Crystal  Space group  Functional  Remark  Heat of formation [eV/atom]
ordered Pd4Sn0.5Ge0.5  C2/m, monoclinic  WC  -  -0.23
AlZnCuAg  P4mm, tetragonal  MS-PBEl  -  -0.15
Ti3Zn2In  Cmmm  SOGGA  -  -0.21
TiW3Si8  P4/mmm, tetragonal  r²SCAN+SOC  -  -0.32
Al3PdRh2Zr3  P-62m, hexagonal  DFT (PBEsol)  -  -0.85
AlNiTi4  I422, tetragonal  DFT (PBEsol)  -  -0.17
Sc2YLaGe2O10  C2, monoclinic  DFT (r2SCAN)  -  -3.12
Zn2RuLu  I4/mmm, tetragonal  hybrid DFT (HSE06)  doubtful: it includes the strain energy of another functional's geometry  -0.36
PbPt10Ge  P-1, triclinic  hybrid DFT (HSE06)  -  -0.17
ordered MnS0.25Se0.75  Cm, monoclinic  MACE-MPA-0 (machine-learned potential)  not the ground state  -0.43
Co2FeVTa2  C2/m, monoclinic  r²SCAN+rVV10  -  -0.12
Ga2Se5  C2/m, monoclinic  MACE-MPA-0+D3(BJ) (machine-learned potential)  -  -0.42